First-principles data

1. K2AcSbTe4 [P2/m, no. 10]: mBEEF electron effective mass 0.25 m0
2. AlInTeS5 [P1, no. 1]: LDA electron effective mass 0.81 m0
3. Ag2MgHgF6 [R-3, no. 148]: PBEsol electron effective mass 0.44 m0
4. Ga2Al2As3Sb [Cmm2, no. 35]: r2SCAN+D3(BJ) electron effective mass 0.10 m0
5. In2B2P3As [R3m, no. 160]: HISS electron effective mass 0.27 m0
6. Na2ThAs2 [P-3m1, no. 164]: HSE06 electron effective mass 0.55 m0
7. K2CaMg2Te4 [C2/m, no. 12]: PBEsol electron effective mass 0.21 m0
8. BeAgAuSiS4 [I-4, no. 82]: r2SCAN electron effective mass 0.25 m0
9. Ag2ZnSnSe3S [Cm, no. 8]: r2SCAN (remark: doubtful: the gap is so narrow that the bands may be inverted) electron effective mass 0.06 m0
10. Sc2In2YN5 [R3m]: vdW-DF-cx electron effective mass 0.53 m0
11. ZrRuTe [F-43m]: N12 (remark: doubtful) electron effective mass 0.57 m0
12. Li4H2O2BrCl [Pm, no. 6]: PBEsol electron effective mass 0.47 m0
13. MgZn3STe3 [Amm2]: optPBE-vdW electron effective mass 0.09 m0
14. CaSnTe2 [R-3m]: LDA electron effective mass 0.19 m0
15. Na2YScSe3S [Pm]: r2SCAN+D3(BJ) (remark: doubtful) electron effective mass 0.66 m0
16. Fr2SnCl4 [I4/mmm, no. 139]: r2SCAN+SOC electron effective mass 0.26 m0
17. LiGeP [R3m]: LDA electron effective mass 0.26 m0
18. Zn3Ta2O8 [Cmce]: PBEsol electron effective mass 0.46 m0
19. Rb2GeCl2Br4 [C2/m, no. 12]: mTASK electron effective mass 0.62 m0
20. Mg3Y2O6 [R3m]: r2SCAN+D3(BJ)-ATM (remark: doubtful) electron effective mass 0.69 m0
21. Cs3RbAg2Bi2 [Pm]: TASK electron effective mass 0.39 m0
22. CaMgTe2 [R-3m, no. 166]: PBEsol+D3(BJ) electron effective mass 0.29 m0
23. scandium tantalate [C2/m, no. 12]: MVS electron effective mass 0.96 m0
24. PbZnS2 [Pmn2_1, no. 31]: rVV10 (remark: doubtful: the gap is so narrow that the bands may be inverted) electron effective mass 0.27 m0
25. Cu2InAlSeS3 [P1, no. 1]: HISS electron effective mass 0.22 m0
26. Rb4Pd2SeS3 [Cm]: r2SCAN (remark: doubtful) electron effective mass 0.78 m0
27. BaB2GeO6 [R-3, no. 148]: r2SCAN electron effective mass 1.20 m0
28. Ca2Cd3Se4Te [Cm, no. 8]: PBEsol electron effective mass 0.32 m0
29. antiperovskite lithium oxybromide: PBEsol electron effective mass 0.39 m0
30. ZnAl2SnAs4 [I-42m, no. 121]: r2SCAN (remark: doubtful) electron effective mass 0.10 m0
31. Cu2TeI2Br4 [P-1, no. 2]: r2SCAN+rVV10 (remark: doubtful) electron effective mass 0.66 m0
32. Y3GaAlN5 [R3m, no. 160]: HSE06 electron effective mass 0.24 m0